Co9CuTaW in #160, niobium incorporated on the tantalum sublattice (Nb(Ta)), substituted fraction x = 1/4 by r2SCAN+rVV10 -> mean density of states in a window of roughly ±0.4 eV centred on EF 0.743 states/eV per atom, spin polarisation near the Fermi level -60.89 %, M_tot per cell 38.99 Bohr magnetons, maximum local spin moment 1.642 Bohr magnetons